DFT results

rev-vdW-DF2 predicts that solid Hf(C9H20N3)2Cl2 (C9H20N3 has SMILES CCN=C([N-]C(C)(C)C)N(C)C) (P21/c molecular crystal, 4 f.u. per primitive unit cell, hypothetical packing using the Zr analogue as template, disorder reduced to one ordered configuration) has a mean Hf–Cl bond distance of 2.442 Å, a mean Hf–N bond distance of 2.194 Å, a shortest intermolecular H···H distance of 2.09 Å, a shortest intermolecular C···C distance of 3.29 Å and a min. intermol. C-H dist. of 2.77 Å.